At the DFT (r2SCAN) level, Ca on In's site in ZnInGaO4 (space group R3m) shows a Bader charge of the Ca atom in charge state +1 of 1.59 e. At the optB86b-vdW level, a stack of two identically oriented MgCl₂ monolayers arranged as AbC AbC (stacking written from the bottom layer up, anion sites capitalized) (remark: not checked against measurements) shows an interlayer distance between facing atomic planes of 3.080 Å, a rigid-layer shear mode frequency of 20.5 cm⁻¹ and an ω_LBM (rigid layers) of 43.9 cm⁻¹. At the hybrid DFT (HSE06) level, iron at the zinc position (Fe_Zn) in ZnMgSe₂ (space group P4̄m2) (alloy with ordered site occupancies) (remark: less sure for a partly filled d or f shell; the host's gap may be too narrow; this method missed its lab check) shows a (+1/0) thermodynamic transition level above the valence band edge of 0.59 eV and a (+1/0) thermodynamic transition level below the conduction band edge of 2.35 eV. At the r²SCAN+rVV10 level, the band of the symmetric Si-O stretch of O bonded to C and Si (mixed with the Si-C stretch of CH2 bonded to C and Si; one mode per cell) at the reacting site after the step Si-H* + Si(nPr)(OMe)3 → Si-Si(nPr)(OMe)2* + MeOH on 2×1-reconstructed (100) face of silicon with one hydrogen atom chemisorbed on every dimer atom (1.2 nm² supercell) (remark: the product may have lower forms) shows a fraction of the band's vibrational character from the assigned motion of 47 %. According to HSE06 ΔSCF, an O atom (bonded to 1 Al at 1.86 Å and 2 In at 2.02 to 2.15 Å; 4.6 Å from the defect's centre; 0.6 Å into the amorphous In3GaZn2O8 from the interface) at an O vacancy (charge 0; 1.2 Å into the amorphous Al2O3 from the interface) in a stack of amorphous In₃GaZn₂O₈ with an amorphous Al₂O₃ overlayer (remark: atoms' shifts narrowly missed their lab check; one small model of the interface) has an O 1s chemical shift relative to the same atom in the absence of the defect of -0.02 eV. At the r²SCAN on HSE06 geometries level, zinc at the silicon position (Zn_Si) in zinc-blende SiGe (an ordered alloy, charge 0, spin 1, about C3v symmetry, nucleus: Si with 4 Ge at 2.40 Å, 6.04 Å from the atom with the most spin, mean of 6 alike) (remark: probably depends on the cell's size) shows a N↑ − N↓ in the atom's Voronoi cell of 0.014 electrons. At the PBEsol ΔSCF on r²SCAN+rVV10 geometries level, an O atom (in CrHO3; bonded to H and Cr; accepting an H bond from O, donating an H bond to O) of the adsorbed product of the step O-CrO2Cl* + H2O → O-CrO2(OH)* + HCl (earlier: CrO2Cl2 binds at O-H and loses Cl as HCl) on OH-terminated α-cristobalite SiO₂(101) bearing 4.9 single Si–OH groups per square nanometer (surface concentration Γ = 0.61 nm⁻²) (remark: its lab check passed, but had no case like this; the product may have lower forms; less sure, as electrons probably drifted into a level that the hole pulls down) shows a binding energy Eb of the oxygen 1s level with respect to the vacuum level of the surface without adsorbates (calibrated to one measured line) of 537.85 eV and an O 1s CLS relative to the substrate component of -0.09 eV. According to r²SCAN on r²SCAN+rVV10 geometries, a surface O atom (bonded to 4 Mg, and to Zr of the adsorbate; 0.4 Å above the adsorbate-free surface's top heavy atom) beside intact adsorbed Zr(NMe2)4 on bare MgO(100) surface (surface concentration Γ = 0.71 nm⁻²) has an O Bader charge (ground state) of -1.61 e and a q_Bader(O) with the core hole (hole charge included) of -0.94 e. According to ωB97M-V/SMD//B3LYP-D4, the first transition state in the aqueous cleavage of the Zn-Se bond of Zn(OH)(H2O)2-SeH (a cluster model of ZnSe) by HCl (3 further explicit waters, etchant at 1 mol/L, its parts already together, a path on which the metal first binds the new group; at this point: Zn-Cl forms) has a WBI of the Zn–Se bond to the leaving group of 0.41, an IAO net charge q(Zn) of the central atom of 1.45 e, a q_IAO(leaving Se) of -0.78 e and a Zn-Cl Wiberg bond order (forming bond) of 0.05. According to DFT (r2SCAN), H-doped Ag Σ5 (210)[001] symmetric tilt grain boundary (fcc) (areal solute density 1/0.75 nm⁻²) (remark: this method missed its lab check) has a minimum segregation energy over all sites, relative to an interstitial site in bulk Ag (negative if bound) of -0.14 eV. According to PBEsol on HSE06 geometries, titanium at the hafnium position neighboring magnesium at the hafnium position (Ti_Hf–Mg_Hf) in m-HfO₂ (charge -1, spin 1/2, about C1 symmetry, nucleus: Hf with 7 O at 2.05 to 2.23 Å, 2.23 Å from the atom with the most spin) (remark: this charge is never the stable one; the isotropic part lacks core polarization) has a ¹⁷⁷Hf isotropic hyperfine parameter a_iso of -14.2 MHz and a ¹⁷⁷Hf dipolar HFC A_dip (A∥ = A_iso + 2A_dip) of -0.28 MHz. At the hybrid DFT (HSE06) level, platinum at the aluminum position (Pt_Al) in AlN (charge -1, spin 1, about Cs symmetry, nucleus: Al with 4 N at 1.85 to 1.91 Å, 3.03 Å from the atom with the most spin) (remark: the isotropic part lacks core polarization) shows an aluminum-27 A-tensor principal value closest to zero of -2.87 MHz, an intermediate-magnitude principal component of A(²⁷Al) of -4.41 MHz and an aluminum-27 A-tensor principal value with the largest magnitude of -4.55 MHz. According to DFT (r2SCAN), La on Hf's site next to interstitial H in HfZrO4 (space group Pc) (polar orthorhombic phase, Hf and Zr in alternate (001) planes, charge -2, atom: O with 2 Zr at 2.07 to 2.29 Å, 1 Hf at 2.14 Å, 1 La at 2.31 Å and 2 O at 2.38 to 2.39 Å, 2.2 Å from the defect) has a net Bader charge on O in the ground state of -1.33 e and a Δq_Bader(O) relative to the pristine bulk of -0.01 e. According to DFT (r2SCAN), a Ga atom (bonded to 4 O; 3.73 Å from the defect) at an O vacancy (charge +2; the missing O was bonded to 1 In and 2 Zn; nearest metals Zn at 1.9 Å, Zn at 2.2 Å, Zn at 2.6 Å, In at 3.0 Å and In at 3.4 Å) in amorphous In-Ga-Zn oxide (In:Ga:Zn = 1:1:4) (remark: not checked against measurements; a learned potential made the glass; without the cell's charged background, about 0.2 eV higher per unit of positive charge; with the core hole its sign may differ) has a ΔEB(Ga 1s, initial state) with respect to the pristine-film Ga average of -0.10 eV and a change in the atom's initial-state Ga 1s binding energy on introducing the defect of -0.14 eV. At the harmonic transition-state theory on rev-vdW-DF2 level, the surface reaction SiFI₂_ads → SiFI_ads + I_ads on Ti₅Si₃(0001), Si/Ti termination (remark: this method missed its lab check on barriers; the program warned about an electronic state; the barrier may be far too high, as the path may not begin at the reactant's lowest pose) shows a log10 kf(200 °C) in s⁻¹ of 6.0, a log10 kf(300 °C) in s⁻¹ of 7.1, a log10 kf(400 °C) in s⁻¹ of 7.9 and a base-10 logarithm of the per-site reverse rate constant in s⁻¹ at 300 °C and unit coverages of -5.3. According to DFT (LDA), a parallel-stacked WSi₂N₄ bilayer on the sliding path from AbBcBbA BcCaCcB to AbBcBbA CaAbAaC stacking (out-of-plane pressure of 4 GPa, stacking labeled bottom to top, anions in uppercase) (remark: not checked against measurements) has a unit-cell parameter frozen at the single-layer value of 2.885 Å, a change in the electrostatic potential discontinuity, top-side minus bottom-side vacuum of -575.0 mV, a switchable P_2D (half the absolute change in vertical dipole per area) of 2.546 pC/m, a sliding energy barrier of 25.88 meV per unit cell, an interlayer sliding barrier per unit area of 3.591 meV Å⁻² and an ideal interlayer shear strength of 1077 MPa. At the DFT-PBEsol level, Al diffusing along the (101̄1)[12̄10] STGB of hcp Ru (remark: the same calculation in r2SCAN missed its lab check) shows a solute segregation energy from the preferred site in bulk ruthenium (negative for binding) of -0.51 eV. According to PBEsol on r²SCAN geometries, vacancy-assisted silver migration in Nb (space group Im3̄m) (on the Nb sublattice, in a pair with one Nb vacancy) (remark: not checked against measurements) has a barrier to long-range 3D migration of 0.90 eV, a peak energy of the highest impurity–vacancy exchange step, measured from the most strongly bound impurity–vacancy pair of 0.90 eV and an Eb(solute–vacancy), with Eb > 0 for attraction of 0.20 eV. At the optB88-vdW on rev-vdW-DF2 geometries level, an ordered monolayer of the carboxylic acid C12H24O3 (R-COOH → RCOO* + ½ H2, R = 11-hydroxyundecyl) on bare RuAl(110) surface (molecular coverage 3.99 nm⁻², 1 per periodic cell) (remark: not checked against measurements; r2SCAN+rVV10's magnetism here may be an artefact; noisy by about 0.05 eV) shows a surface work function prior to functionalisation of 4.92 eV. According to DFT (r2SCAN), an In atom (neighbours O at 2.10, 2.12, 2.18, 2.24, 2.26 and 2.44 Å; nearest metal Ga at 3.06 Å; 4.8 Å from the defect) at an O vacancy with one H 3.2 Å away (charge 0; as H on metal; the missing O was bonded to 1 In and 2 Ga; the metals nearest to the vacant site are In at 1.6 Å, Ga at 2.0 Å, Ga at 2.7 Å, Ga at 3.5 Å and In at 3.7 Å) in amorphous In-Ga oxide (In:Ga = 1:1) (remark: not checked against measurements; a learned potential made the glass; this method's Ga and In couplings were 30 to 70% too small in two measured radicals; the isotropic part lacks core polarization; this form is never the stable one in HSE06) has an A_iso(¹¹⁵In) of 45.7 MHz, a ¹¹⁵In hyperfine interaction along the principal axis of weakest coupling of 43.1 MHz, an A_mid(¹¹⁵In) (hyperfine principal value of intermediate magnitude) of 43.9 MHz and a ¹¹⁵In hyperfine coupling tensor principal component (largest in magnitude) of 50.3 MHz. At the ωB97M-V/C-PCM//B3LYP-D4 level, the Si(NH₂)₂(OH)-NHSiH₃ + H₃PO₄ reaction in water (Si–N bond breaking, silicon nitride cluster model) (etchant 1 mol dm⁻³, 1 additional explicit solvent water, associative mechanism) (remark: this method missed its lab check; the change with temperature is unreliable; probably overstates the barrier, as another protonated group would leave first; ωB97M-V's Si-N barriers are far below those from measured etch rates) shows a decadic logarithm of the Eyring–Polanyi rate per bond in s⁻¹ at 80 °C with etchant at 1 mol dm⁻³ of 8.0 and a decadic logarithm of the Eyring–Polanyi rate per bond in s⁻¹ at 160 °C with etchant at 1 mol dm⁻³ of 7.6. At the hybrid DFT (HSE06) level, yttrium at the aluminum position neighboring yttrium at the aluminum position (Y_Al–Y_Al) in alpha-Al₂O₃ (charge +1, spin 1/2, about C1 symmetry, nucleus: O with 2 Al at 1.87 to 1.95 Å and 2 Y at 2.13 to 2.24 Å, 2.23 Å from the atom with the most spin) shows an isotropic ¹⁷O HFCC of -59.6 MHz, an anisotropic part b of the ¹⁷O hyperfine interaction (A∥ = a_iso + 2b) of -48.5 MHz, a ¹⁷O quadrupole coupling constant of -4.69 MHz, a quadrupolar asymmetry parameter ηQ of 0.78, a N↑ − N↓ in the atom's Voronoi cell of 0.288 electrons and an integrated s spin density inside the atomic PAW sphere of 0.009 electrons. At the HSE06 ΔSCF on r²SCAN geometries level, a Zn atom (neighbours O at 1.93, 1.97 and 2.03 Å; H at 1.64 Å; nearest metal Zn at 3.12 Å; 1.64 Å from the defect) at an O vacancy holding one H (charge +1; as H on metal; the missing O was bonded to 1 In, 1 Ga and 1 Zn; nearest metals Ga at 1.8 Å, Zn at 1.9 Å, In at 2.3 Å, Ga at 3.2 Å and Ga at 3.5 Å) in non-crystalline In–Ga–Zn oxide with [In]:[Ga]:[Zn] = 3:2:1 (remark: not checked against measurements; a learned potential made the glass; without the cell's charged background, about 0.2 eV higher per unit of positive charge) shows a ΔBE(Zn 2p) relative to the Zn mean in the defect-free film of 0.49 eV. At the DFT (r2SCAN) level, an O vacancy with added NH near the interface of Al2O3 on As-terminated In0.5Ga0.5As(001) (a-Al₂O₃, 1.0 Å from interface 1 = upper As-terminated In₀.₅Ga₀.₅As(001) surface in contact with Al₂O₃) (remark: one site in one model; shallow levels aren't counted) shows a charge state stable throughout the band gap of In₀.₅Ga₀.₅As of 0.00 e. At the PBEsol on HSE06 geometries level, magnesium at the gallium position neighboring aluminum at the gallium position (Mg_Ga–Al_Ga) in GaN (charge 0, spin 1/2, about C1 symmetry, nucleus: Mg with 4 N at 2.04 to 2.05 Å, part of the defect, 2.05 Å from the atom with the most spin) (remark: may not be the lowest state of this charge; not fully relaxed; the cell is far too small for this state; not a gapped ground state in this method) shows a ²⁵Mg quadrupolar coupling constant CQ of -0.86 MHz and a N↑ − N↓ in the atom's Voronoi cell of 0.002 electrons. According to TASK, substitutional Si on an Al site near the amorphous Al₂O₃/amorphous SiO₂ interface (interface 2, depth 1.0 Å into a-Al₂O₃, 4 oxygen neighbors) (remark: one site in one model; shallow levels aren't counted) has an energetically favored charge state with the Fermi level at the top of the valence band of amorphous Al₂O₃ of 1 e and a q(EF = E_CBM), a-Al₂O₃ of -1 e. At the HSE06 on r²SCAN geometries level, hexagonal wurtzite CdS (P6₃mc) containing 5.5×10²⁰ Ga per cm³ on Cd sites, 2.78% of them (periodic dopant array, charge state q = 0, cell fixed to the undoped r2SCAN+rVV10 lattice, no SOC) (remark: this method missed its lab check) shows an EF − E_VBM of 3.053 eV, an increase in the optical absorption threshold energy of 0.987 eV, an electron optical effective mass of 0.356 m_0 and a bare free-carrier plasmon energy of 1.47 eV. According to HSE06 on r²SCAN geometries, an O atom (bonded to 3 Ga; 2.79 Å from the defect) at an O vacancy (charge +2; the missing O was bonded to 2 Ga; nearest metals Ga at 2.7 Å, Ga at 2.7 Å, Ga at 2.9 Å, Ga at 2.9 Å and Ga at 3.4 Å) in amorphous indium gallium oxide with an atomic In:Ga ratio of 1:5 (remark: such values missed their lab check; a learned potential made the glass; includes a lasting rearrangement of the glass) has a C_Q(¹⁷O) of 6.09 MHz. At the PW6B95-D3(BJ)//ωB97X-D3(BJ) level, the reaction of SiCl₃I with HI to form SiCl₂I₂ and HCl in the gas phase (remark: the same calculation in ωB97M-V missed its lab check on activation energies) shows an enthalpy of activation at 298 K (singlet pathway, from separated reactants) of 164.1 kJ mol⁻¹. At the optB86b-vdW on r²SCAN geometries level, Hf migration by the vacancy mechanism in Nb2N (space group P-31m) (on Nb's site, paired with a vacancy of Nb) (remark: the same calculation in r2SCAN missed its lab check) shows a Q at fixed vacancy concentration of 3.08 eV. According to RPBE on r²SCAN geometries, substitutional K on the Ru site in amorphous Ru₅₀Ti₅₀ (sample mean, one value per site) (remark: not checked against measurements; a learned potential made the glass) has a substitutional formation energy referenced to bulk K and bulk Ru of 5.00 eV. According to harmonic transition-state theory on rev-vdW-DF2, the reaction N2H4* → NH2NH* + H* on Rh(111) precovered with 1.3 hfac per nm² (1.57 nm² cell, hfac: hexafluoroacetylacetonate) (remark: this method missed its lab check on clean surfaces' barriers; any barrier to entering the layer is left out) has a log10 of the reactive sticking coefficient at 300 °C, neglecting site blocking by the layer of 0.0.